DFT results

When Mg2CdZnSe4 in Cm is calculated with PBEsol, the calculated direct band gap is 1.399 eV.
We ran PET-MAD-S 1.6+D3(BJ) (machine-learned potential) on WMoSe4 in P-6m2 (ε_biax = +2.4% in the (0001) plane) and found that its cell volume per atom is 21.6 Å^3/atom.
We ran PBEsol on HgZnSe2 in P3m1 and found that its lowest zone-center optical phonon frequency (negative if imaginary) is 28.42 cm⁻¹.
We ran LDA on demicheleite-(Cl) (BiSCl) and found that its electron effective mass m* is 0.71 mₑ.